crystal; theory; result
Al-doped 4H-SiC (10^20.5 cm⁻³) grown at 2200 °C with an anion share of 0.7; our DFT code (r2SCAN); "log10 of the free hole concentration p in cm⁻³ 20.50; supersaturation in energy terms -0.109 eV"
BP, doped with 10^18.25 cm⁻³ Be, grown at 1100 °C with anion share 1; VASP (PBEsol with hybrid band edges); "log10 of the free hole concentration p in cm⁻³ 18.00; decimal logarithm of the solubility in atoms per cubic centimetre 18.29; supersaturation in energy terms -0.0179 eV"
magnesium-doped GaAs with a dopant concentration of 10^15.5 cm⁻³, grown at 550 °C and anion share 0.42; VASP (PBEsol); "log10 of the free hole concentration p in cm⁻³ 16.42; supersaturation in energy terms -0.623 eV"
phosphorus-doped ZnTe with a dopant concentration of 10^19.22 cm⁻³, grown at 1000 °C and anion share 0.2; VASP (PBEsol with hybrid band edges); "log10 of the free hole concentration p in cm⁻³ 19.20; log10 of the compensating charge density in cm⁻³ 17.94; supersaturation in energy terms -0.0919 eV"
SnSe grown at 283 °C and anion share 1 with Li and Sb doping concentrations of 10^18.64 and 10^18 cm⁻³; our DFT code (r2SCAN); "log10 of the free hole concentration p in cm⁻³ 19.31; log10 of the compensating charge density in cm⁻³ 17.99; decimal logarithm of the solubility in atoms per cubic centimetre 19.44; supersaturation in energy terms -0.116 eV"
lithium-doped CuI with a dopant concentration of 10^17.3 cm⁻³, grown at 350 °C and anion share 0.8; VASP (PBEsol with hybrid band edges); "log10 of the free hole concentration p in cm⁻³ 19.21; log10 of the compensating charge density in cm⁻³ 18.07; decimal logarithm of the solubility in atoms per cubic centimetre 21.44; supersaturation in energy terms -0.512 eV"
P-doped (10^18.8 cm⁻³) ZnTe alloyed with 10% CdTe and grown at 1000 °C with an anion share of 0.1; our DFT code (r2SCAN); "log10 of the free hole concentration p in cm⁻³ 18.80; log10 of the compensating charge density in cm⁻³ 14.14; supersaturation in energy terms -0.860 eV"
1200 °C-grown Si with 10^20.5/cm³ B doping; VASP (PBEsol); "log10 of the free hole concentration p in cm⁻³ 20.50; thermal ionisation energy of the acceptor 0.0263 eV; supersaturation in energy terms 0.124 eV"
SnS with 50% SnSe, doped with 10^19.04 cm⁻³ Tl, grown at 300 °C with anion share 1; HSE (33% exact exchange) defect energies in mass action; log10 of the free hole concentration p in cm⁻³ 19.04
sodium-doped SnS with a dopant concentration of 10^18.6 cm⁻³, grown at 600 °C and anion share 0.9; our DFT code (r2SCAN); "log10 of the free hole concentration p in cm⁻³ 20.20; thermal ionisation energy of the acceptor 0.00141 eV; supersaturation in energy terms -0.503 eV"
600 °C-grown Ge with 10^20.25/cm³ Ga doping; VASP (PBEsol with hybrid band edges); log10 of the free hole concentration p in cm⁻³ 20.25
niobium-doped WSe₂ with a dopant concentration of 10^20.6 cm⁻³, grown at 1100 °C with anion share 0.55 and a hydrogen partial pressure of 10^0 bar; VASP (PBEsol with hybrid band edges); "log10 of the free hole concentration p in cm⁻³ 20.57; decimal logarithm of the solubility in atoms per cubic centimetre 20.93; supersaturation in energy terms -0.187 eV"
Li-doped (10^17 cm⁻³) ZnTe alloyed with 20% CdTe and grown at 750 °C with an anion share of 0.65; VASP (PBEsol with hybrid band edges); "log10 of the free hole concentration p in cm⁻³ 16.94; thermal ionisation energy of the acceptor 0.0457 eV; supersaturation in energy terms -0.690 eV"
lithium-doped SnO with a dopant concentration of 10^19.7 cm⁻³, grown at 250 °C and anion share 1; VASP (PBEsol with hybrid band edges); log10 of the free hole concentration p in cm⁻³ 19.61
GaSe, doped with 10^17.3 cm⁻³ Cd and 10^19.5 cm⁻³ Te, grown at 750 °C with anion share 1; VASP (PBEsol with hybrid band edges); "log10 of the free hole concentration p in cm⁻³ 16.38; log10 of the compensating charge density in cm⁻³ 16.57; supersaturation in energy terms -0.0136 eV"